Calculated properties

## α-cristobalite SiO2(101) with 4.9 single silanols per nm², band of the Si-O stretch of OH bonded to Si (mixed with the motion of the slab's own bonds; 2 modes per cell) at the reacting site before the step O-HfBr3* + NH3 → O-HfBr2(NH2)* + HBr (earlier: HfBr4 binds at O-H and loses Br as HBr), 1.6 nm² cell
HSE06-D3(BJ) results
average length of the stretching bonds: 1.612 Å

## tetragonal HfSiO4 (hafnium orthosilicate) in No. 141, substitutional Pd on the Si site (Pd_Si)
DD-RSH-CAM results
remark: the carriers may be the host's own; a charge may not be stable
highest stable charge q: 2 e

## hexagonal lanthanum(III) oxide, Al–Zr complex (Al_La–Zr_La), charge -1, C1 symmetry, local vibrational mode: the 2nd highest of 4 found about its light atoms
DFT (r2SCAN) results
mode kinetic energy fraction on the defect Al: 0.44
normalized kinetic energy distribution (KED) weight in the mode for a neighboring O atom 1.79 Å away from the defect's Al: 0.29
normalized kinetic energy distribution (KED) weight in the mode for a neighboring O atom 1.78 Å away from the defect's Al: 0.22
angle of the mode eigenvector to the crystallographic c axis at the defect's aluminum atom: 88 degrees

## amorphous In-Zn-O with In:Zn = 1:5, O atom (of a hydroxyl; neighbours Zn at 2.03 Å (which has 4 O), Zn at 2.13 Å (5 O), In at 2.19 Å (5 O); H at 1.011 Å; 1.01 Å from the defect) at interstitial H (charge -1; as a hydroxyl; nearest metals Zn at 2.5 Å, Zn at 2.6 Å, Zn at 2.6 Å, Zn at 2.7 Å and In at 2.7 Å)
DFT (r2SCAN) results
remark: not checked against measurements; a learned potential made the glass; it may ionize in a larger cell; metals trap two of the electrons, and in HSE06 such forms are almost never as stable as charge +1; includes a lasting rearrangement of the glass; without the cell's charged background, about 0.2 eV higher per unit of positive charge; with the core hole its sign may differ
initial-state O 1s binding energy relative to the average for oxygen in the defect-free film: 0.94 eV
initial-state oxygen 1s core-electron binding energy minus that of the same atom without the defect: 0.74 eV

## bare Ru(0001) surface, band of the symmetric N-C stretch of CH3 bonded to N (one mode per cell) at the reacting site before the step NMe2* → MeN=CH2* + H* (earlier: NMe2 is adsorbed alone), 1.0 nm² cell
DFT (PBEsol) results
average length of the stretching bonds: 1.458 Å

## rutile TiO2 supercell (16 formula units) with 1 In and 1 Sb substituting for Ti atoms, lowest arrangement found, stress-free, space group Fmm2, the ideal rutile cell's axes a ≤ b
DFT (LDA) results
remark: not checked against measurements; the rutile cell can't hold a distortion that may lower it; functionals disagree on whether it's polar; the cell is polar, so this may be a frozen ferroelectric's response; undoped rutile TiO2 comes out much too soft; includes local shifts around the defects
ionic dipole moment per unit volume from formal charges: 5.8 μC/cm²

## amorphous oxide with a metal composition of In:Ga:Zn = 1:3:6, O atom (bonded to 1 Ga and 2 Zn; 2.96 Å from the defect) at an O vacancy (charge 0; the missing O was bonded to 1 Ga and 3 Zn; nearest metals Zn at 1.7 Å, Zn at 1.7 Å, Zn at 1.9 Å, Ga at 2.1 Å and Ga at 3.3 Å)
DFT (r2SCAN) results
remark: such values missed their lab check; a learned potential made the glass
oxygen-17 quadrupolar coupling C_Q: 5.26 MHz
quadrupolar asymmetry parameter ηQ: 0.21

## MgAl2O4 in non-crystalline form, one Kr atom, at one cell's bottleneck, in a ring of 5 Al, 1 Mg and 6 O atoms, centred 1.3 Å from the nearest atom of the undisturbed glass, closest contact Kr to O 2.50 Å
r2SCAN+rVV10 results
remark: not checked against measurements; a learned potential made the glass; bonds of the glass change; a lower path may be missing
Ea for permeation (highest transition state on the easiest route through the glass vs. the free gas): 5.67 eV
energy barrier for diffusion along the easiest path through the glass (highest point minus lowest-energy site): 3.58 eV
zero-point contribution to the permeation barrier: 0.02 eV

## complex of Ir(CH3)4F2 with Al(CH3)2F formed when Ir(CH3)3F3 and Al(CH3)3 exchange ligands in the gas phase, doublet
ωB97X-D3(BJ) results
Ir–F separation for the bond that undergoes scission in the reaction: 2.19 Å
Ir-F Mayer bond order (bond broken by the reaction): 0.21
Al–C separation for the bond that undergoes scission in the reaction: 3.72 Å
Al-C Mayer bond order (bond broken by the reaction): 0.00
d(Ir–C) for the bond formed by the reaction: 2.09 Å
MBO of the Ir–C bond that forms in the reaction: 0.95

## tetragonal germanium oxide, substitutional As on the Ge site (As_Ge), charge 0, spin 1/2, about D2h symmetry, nucleus: As with 6 O at 1.93 to 1.96 Å, part of the defect and with the most spin
DD-PBE0 on HSE06 geometries results
remark: this charge is never the stable one; the isotropic part lacks core polarization
isotropic part of the ⁷⁵As hyperfine interaction: 8259 MHz
b(⁷⁵As) (anisotropic hf term, A∥ = a + 2b): -3.48 MHz

## wurtzite aluminum nitride, C–Si complex (C_N–Si_Al), charge +1, spin 1/2, about Cs symmetry, nucleus: Si with 3 N at 1.78 Å and 1 C at 1.82 Å, part of the defect, 1.82 Å from the atom with the most spin
DD-PBE0 on HSE06 geometries results
net spin within the atom's Voronoi cell: 0.005 electrons

## single W adatom on one pseudomorphic layer of Ru grown on Ir(111)
DFT (PBEsol) results
remark: the same calculation in r2SCAN+rVV10 missed its lab check on metal adatoms; the added element's arrangement is assumed
adsorption energy referenced to the isolated gas-phase atom (negative if bound): -8.200 eV